LC-ωPBE-D3(BJ)/SMD//B3LYP-D4 run on aqueous oxidation of the Si-H bond of Si(OSiH3)(SiH3)2-H (a cluster model of silicon's native oxide) by peracetic acid, extra explicit H2O: 3, etchant: 1 M, path: alternative to the lowest found, mechanism: one-step oxidation (remark: this method missed its lab check) finished: Gibbs energy of activation at 25 °C taken as the largest increase from the reactants or any preceding minimum = 160.3 kJ/mol
r2SCAN ΔSCF run on wurtzite AlN (P63mc), vacancy of Al, charge -3, atom: Al with 4 N at 1.78 to 1.92 Å, 3.1 Å from the defect (remark: such values missed their lab check, which had only other elements) finished: change in aluminum 2p binding energy from its perfect-crystal value = -1.76 eV, initial-state component of the aluminum 2p XPS chemical shift, referenced to the defect-free host = -1.76 eV, final-state relaxation contribution to the Al 2p BE shift from the perfect-lattice value = 0.00 eV
ωB97M-V//ωB97X-D3(BJ) run on removal of one neutral fluorine atom from gaseous SnF₃(OH)⁻ to leave SnF₂(OH)⁻ (remark: not checked against measurements) finished: E_diss at 0 K = 2.96 eV
RPBE on r2SCAN+rVV10 geometries run on a shorted capacitor of polar (Pca21) ZrO2 (001) between IrAl(110) electrodes, 8 cation planes thick, CsCl-type IrAl strained to fit the film, abrupt single-domain model, polarization counted from cubic fluorite (remark: the same calculation in r2SCAN+rVV10 missed its lab check; sensitive to the k-mesh; includes any change in the interface's bonding) finished: electron barrier change ΔΦ_n upon polarization switching (away from the electrode minus toward it) = -0.12 eV
DD-PBE0 run on interstitial H in amorphous InGaZnO4 of low density (4.75 g/cm³), mean over sites (remark: a learned potential made the glass; not checked against measurements) finished: lowest single-hop barrier, charge +1, proton hopping to another O = 0.81 eV
r2SCAN+rVV10//rev-vdW-DF2 run on elementary step MoO(NH₂)Cl₄* → MoO(NH₂)Cl₃* + Cl* on β-Mo₂N(001) (Mo/N termination) (remark: the same calculation in rev-vdW-DF2 missed its lab check; may include the slab's own magnetism) finished: forward activation barrier from the adsorbed reactant = 0.25 eV
PBEsol + Boltzmann transport with a constant mean free path run on PdTeI (P4₂/mmc, no. 131), structure optimized with r2SCAN (remark: the same calculation in r2SCAN missed its lab check; without dispersion, so weakly bound layers or chains may lie too far apart; so anisotropic that a polycrystal's value can lie far from the mean) finished: weak-field ordinary Hall coefficient at 295 K with the magnetic field along the a axis = -5.79 ×10⁻¹⁰ m³/C, initial slope dρ_H/dB of the ordinary Hall resistivity at 295 K for B ∥ c (negative if electron-like) = -128 ×10⁻¹⁰ m³/C, 295 K ordinary Hall coeff. (low field, avg. over directions, − for electrons, + for holes) = -46.4 ×10⁻¹⁰ m³/C
HSE06 on r2SCAN geometries run on amorphous In-Ga-Zn oxide (In:Ga:Zn = 1:1:4), In atom (bonded to 5 O and 1 H; to 5 O without the defect; 2.04 Å from the defect) at interstitial H (charge -1; as H on metal; nearest metals Zn at 1.7 Å, In at 2.0 Å, Zn at 2.4 Å, Zn at 3.1 Å and Ga at 3.3 Å) (remark: such values missed their lab check, which had only other elements; a learned potential made the glass; usually not the lowest form at this charge; the sign means little, as η is near 1) finished: quadrupole coupling constant C_Q of ¹¹⁵In = 137 MHz
r2SCAN on r2SCAN+rVV10 geometries run on bare TiN(100), C atom (bonded to 3 H and O) of intact adsorbed SiMe3(OMe), coverage 0.86 per nm² (remark: the hole is probably overscreened in this small cell) finished: net Bader charge of the core-ionized carbon atom, core-hole charge included = -0.71 e, Bader electron gain ΔN of the adsorbate in response to core ionization (overestimates the transferred charge) = 0.62
transition-state theory on HSE06-D3(BJ)//r2SCAN+rVV10 run on amorphous Ta2O5 with 4.7 OH per nm², reaction O-H* + MoO2(acac)2 → O-MoO(OH)(acac)2* (MoO2(acac)2 = bis(acetylacetonato)dioxomolybdenum), 1.27 nm² cell, gas at 10 Pa (remark: r2SCAN+rVV10 missed its lab check on sticking probabilities; one patch of a glass that a learned potential made; the slab has a lower form; with estimated vibrations) finished: log10 k_fwd (k_fwd in s⁻¹, adsorbed reactant) at 250 °C = 1.4
rev-vdW-DF2 run on layer of N adatoms on tetragonal MoSi₂(110) with Mo/Si termination, simulation cell of 1.25 nm² in the surface plane finished: Φ(θ = 0.8 nm⁻²) = 4.57 eV, average QTAIM (Bader) charge per adsorbate at 0.8 nm⁻² = -1.98 e, Φ(θ = 2.4 nm⁻²) = 4.78 eV, average QTAIM (Bader) charge per adsorbate at 2.4 nm⁻² = -1.97 e
r2SCAN+rVV10 run on polar orthorhombic (Pca21) ZrO2 with Sc on 3.12% of the cation sites and F on 1.56% of the anion sites, stress-free, one quasi-random Zr31ScO63F cell, uniform polarization reversal with the polar and spacer layers swapping roles (remark: not checked against measurements) finished: energy difference between the reversed and initial states at fixed dopant positions = 16.3 meV per formula unit, ferroelectric polarization P_s along c, half of the total reversal 2P_s = 52.6 μC/cm2
transition-state theory on r2SCAN+rVV10 run on clean Mo(110), reaction Hf(NMe2)4 → C8H23HfN4* + H* (by C-H scission; Hf(NMe2)4 = tetrakis(dimethylamido)hafnium) at a full inhibitor layer of aniline (bound by aniline → C6H6N* + ½ H2; 2.6 per nm²), less one molecule per cell,, 1.54 nm² slab cell, gas phase at 10 Pa (remark: not checked against measurements; with estimated vibrations) finished: Arrhenius parameter E_a for the rate constant from the adsorbed state at 250 °C = 0.25 eV, log10(ν / s⁻¹) of the reaction out of the adsorbed state at 250 °C = 9.1, log10 k_fwd (k_fwd in s⁻¹, adsorbed reactant) at 250 °C = 6.7, log10 of the rate constant of the reverse reaction in s⁻¹ at 250 °C = 1.7, log10 of the reaction probability per impingement at T = 250 °C = -2.8
LAK run on NiNbP (Pnma, no. 62), r2SCAN-relaxed structure, b < a < c finished: mean Fermi velocity v_F = 4.17 ×10⁵ m/s
ωB97X-D3(BJ) run on gaseous Mg(iPr-amd), name: (N,N'-diisopropylacetamidinato)magnesium finished: Mg partial atomic charge (Hirshfeld) = 0.26 e, Hirshfeld charge on the N,N'-diisopropylacetamidinato ligand = -0.26 e, Hirshfeld spin population on the Mg atom = 0.90, Hirshfeld spin population on the N,N'-diisopropylacetamidinato ligand = 0.10
PBE0-D3(BJ) run on gas-phase reaction Ru(EtCp)(dmpd) → Ru(EtCp) + dmpd, dmpd: 2,4-dimethylpentadienyl (remark: not checked against measurements) finished: bond dissociation energy at 298 K (as an enthalpy) = 499.1 kJ/mol, reaction entropy ΔS_r (298 K, 1 bar) = 234 J/(mol K)
r2SCAN on r2SCAN+rVV10 geometries run on clean Ru(0001), surface Ru atom (bonded to H and 9 Ru, and to Al of the adsorbate; level with the adsorbate-free surface's top heavy atom) beside reacted AlHMe2 (split into CH4Al (on Ru) and CH3 (on Ru)), areal coverage of 0.99 per square nanometer (remark: other products may be lower) finished: ground-state q_Bader(Ru) = -0.21 e, net Bader charge of the core-ionized ruthenium atom, core-hole charge included = -0.47 e
RPBE//rev-vdW-DF2 run on Zr(N(CH3)2)2Cp adsorbed on Si-terminated ZrSi2(021) (axes c < a < b) (remark: the same calculation in rev-vdW-DF2 missed its lab check) finished: formation energy relative to Zr(s), CH₄(g), NH₃(g) and H₂(g) = 9.22 eV
r2SCAN+rVV10 run on Cu(100) with a terrace Br density of 1.0 per nm², etch step *CuBr + *Br → CuBr2(g) (the Cu is an adatom, and takes Br from the terrace), lateral cell area of 1.01 nm² (remark: the open-shell product is less sure) finished: ΔZPE of reaction with the products at infinite separation = -0.01 eV
r2SCAN on HSE06 geometries run on B4 ZnO, Zn-site vacancy complexed with Cu incorporated on the Zn sublattice, charge -1, spin 1, about Cs symmetry, nucleus: Zn with 4 O at 1.95 to 2.02 Å, 3.26 Å from the atom with the most spin, mean of 2 alike (remark: the isotropic part lacks core polarization) finished: a_iso(⁶⁷Zn) = -2.82 MHz, ⁶⁷Zn anisotropic hyperfine constant b (A∥ = a + 2b) = 0.39 MHz
r2SCAN+rVV10 run on a free-standing (011) film of 7 cation layers cut from polar orthorhombic (Pca21) ZrO2, polar axis c, bare (remark: not checked against measurements; it may have no barrier to the lower form; only metastable; the k-mesh can miss a band edge) finished: electron affinity E_vac − E_C (bulk E_C, surface with positive bound polarization charge) = 1.04 eV, E_ea relative to the bulk conduction-band edge (negatively polarised face) = 2.67 eV
r2SCAN + transition-state theory run on missing oxygen atom in amorphous In-Ga-Zn oxide with In, Ga and Zn in the atomic ratio 1:3:6, 154-atom supercell, sample 3 (remark: a learned potential made the glass; not checked against measurements) finished: log10 of the defect diffusion coefficient in cm²/s at 100 °C, with the Fermi level at the CBM and trapping at charge 0 = -21.2, log10 of the defect diffusion coefficient in cm²/s at 200 °C, with the Fermi level at the CBM and trapping at charge 0 = -16.8, log10 of the defect diffusion coefficient in cm²/s at 300 °C, with the Fermi level at the CBM and trapping at charge 0 = -14.0, log10 of the defect diffusion coefficient in cm²/s at 400 °C, with the Fermi level at the CBM and trapping at charge 0 = -12.1
PBEsol ΔSCF on r2SCAN+rVV10 geometries run on bare Ir(111), surface Ir atom (bonded to 9 Ir, and to Si of the adsorbate; 0.1 Å above the adsorbate-free surface's top heavy atom; one of 2 alike) beside intact adsorbed SiF2, coverage 0.98 per nm² (remark: its lab check passed, but had no case like this) finished: Fermi-referenced Ir 4f7/2 XPS binding energy calibrated to a single measured peak = 60.39 eV, Ir 4f7/2 relative binding energy (substrate line set to zero) = -0.42 eV
r2SCAN run on F-for-O substitution in amorphous Ga-Zn oxide with 5 Ga to every 1 Zn, charge -1, as a fluoride ion, with two electrons trapped near it, with F bonded to Ga at 1.93 Å, Zn at 2.03 Å (remark: a learned potential made the glass; the ion has left its site, so it's more like an interstitial near a neutral vacancy) finished: highest harmonic frequency from a partial Hessian of the defect atoms only = 456 1/cm, Bader effective charge of that F = -0.80 e
r2SCAN + Boltzmann transport with electron-phonon scattering run on Cu₂La (P6/mmm, no. 191) (remark: this method missed its lab check on Hall coefficients for a constant mean free path) finished: weak-field ordinary Hall coefficient at 295 K with the magnetic field along the a axis = -0.464 ×10⁻¹⁰ m³/C, initial slope dρ_H/dB of the ordinary Hall resistivity at 295 K for B ∥ c (negative if electron-like) = -1.00 ×10⁻¹⁰ m³/C, 295 K ordinary Hall coeff. (low field, avg. over directions, − for electrons, + for holes) = -0.644 ×10⁻¹⁰ m³/C, lattice-scattering-limited Hall mobility at 295 K based on averages over directions = 3.4 cm2/V·s
r2SCAN+rVV10 run on HBr adsorbed on bare θ-TaN(0001), ending in Ta, not dissociated, surface concentration 1.12E14 cm-2 (remark: the surface is metastable, as it has a lower form; at best metastable, as a reacted form is lower in r2SCAN+rVV10) finished: sum of the net atomic Bader charges over the adsorbate = -0.07 e, ΔΦ_ads = -0.74 eV
RPBE//rev-vdW-DF2 run on PO adsorbed on Al-terminated γ-TiAl(110) (remark: the same calculation in rev-vdW-DF2 missed its lab check) finished: formation energy (gas-phase references: H₂O, PH₃, H₂) = -0.67 eV
binary-encounter-Bethe (BEB) theory on Hartree-Fock orbitals with an ωB97M-V threshold run on gaseous Me-amd, name: the neutral radical of the N,N'-dimethylacetamidinato ligand (remark: not checked against measurements) finished: electron-impact total ionization cross section (TICS) at 70 eV = 13.4 Å², electron-impact total ionization cross section (TICS) at 100 eV = 13.2 Å², electron-impact total ionization cross section (TICS) at 200 eV = 10.7 Å², electron-impact total ionization cross section (TICS) at 500 eV = 6.37 Å², electron-impact total ionization cross section (TICS) at 1000 eV = 3.88 Å²
r2SCAN+rVV10 run on m-HfO₂ (001) slab in vacuum (P21/c, 6 cation layers), NH₃ coverage of 2 per 26 Å² on each side (remark: not checked against measurements; sensitive to the arrangement of H) finished: vacuum-level difference ΔE_vac between the two sides (absolute value) = 0.00 eV, ionisation potential shift relative to the clean slab (measured from the bulk valence band maximum, averaged over the two faces) = -3.23 eV
r2SCAN with HSE06 band edges run on ZrHfO₄ (P1̄, no. 2), Cu incorporated on the Hf sublattice, chemically ordered alloy (remark: less sure for a partly filled d or f shell; the host's gap may be too narrow; this method missed its lab check) finished: E(+/-) - E_VBM = 1.14 eV, E_CBM - E(+/-) = 4.24 eV, E(-/2-) - E_VBM = 1.91 eV, E_CBM - E(-/2-) = 3.47 eV, E(2-/3-) - E_VBM = 3.99 eV, E_CBM - E(2-/3-) = 1.39 eV
r2SCAN with HSE06 band edges + a polaron self-interaction correction run on alpha-quartz SiO₂ (P3₂21, no. 154), Al incorporated on the Si sublattice (remark: the host's gap may be too narrow; this method missed its lab check) finished: E(0/-) - E_VBM = 2.55 eV, E_CBM - E(0/-) = 5.25 eV
HSE06 run on A-La₂O₃, La-site vacancy complexed with F incorporated on the O sublattice, ground-state structure at each charge state q (remark: the supercell may bias an open shell's anisotropy; not checked against measurements) finished: ∂E^f/∂ε_biax, (001) plane, tensile ε > 0, q = -3, E_F = VBM = -156 meV/%, strain derivative of the defect formation energy for uniaxial stress along [100] (tensile strain positive), charge state -3, E_F at the VBM, minimum over defect orientations = -28 meV/%, maximum strain derivative of the defect formation energy over orientations, uniaxial tension along [100], charge state -3, Fermi level at the VBM = -23 meV/%